monoclinic Ga2Al4N3As3 [No. 8] by r2SCAN meta-GGA => lattice parameter a 13.38 Å, b lattice parameter 3.552 Å, c lattice constant 8.436 Å, calculated density 4.418 g/cm^3, mean NN distance 2.083 Å, β (conventional cell) 105.4 degrees